Computed values

crystal  symmetry  case  functional  result
In₅Al₂NP₆  P1  Si(P) defect (site 3 of 6), substitution level 1/12  PET-MAD-S 1.6 (machine-learned potential)  substitution energy 2.20 eV
CsAcSSe  R3m  (11-20) surface, 6.7 Å film  MACE-MPA-0 (machine-learned potential)  surface energy 0.55 J/m²
Ru₄Co₅  I4/mmm  -  r2SCAN meta-GGA  formation energy 0.18 eV per atom
SnGeTe2  C2  Tl substituting for Sn (site 2 of 3), 1 in 9  DFT (PBEsol)  computed gap between filled and empty levels 0.000 eV